{"compound": "Tl3YBi2S6", "space_group": "C2/m", "method": "r2SCAN+rVV10", "energy above the hull (EAH) [meV per atom]": 0.0, "E_coh per atom [eV per atom]": 3.83, "calculated density [g/cc]": 6.86, "SOC-corrected formation energy [eV per atom]": -0.819}
{"compound": "Ba2PtIn", "space_group": "Cm", "method": "r2SCAN+rVV10", "Ba 5d projected DOS at the Fermi level (states/eV per Ba atom)": 0.81, "Pt 5d projected DOS at the Fermi level (states/eV per Pt atom)": 0.28, "In 5s projected DOS at the Fermi level (states/eV per In atom)": 0.063, "In 5p projected DOS at the Fermi level (states/eV per In atom)": 0.93}